Calculations on the reaction O-H* + SiH3Cl → O-SiH3* + HCl on amorphous HfO$_{2}$ film surface with an areal OH density of 6.7/nm² (1.19 nm² supercell) with ωB97M-V//r²SCAN+rVV10 (remark: not checked against measurements; one patch of a glass that a learned potential made; other bonds change too) yield an energy change of reaction from isolated reactants to adsorbed products of -0.42 eV, an E(separated products) − E(separated reactants) of -0.16 eV and a byproduct desorption energy, E$_{des}$ of 0.26 eV.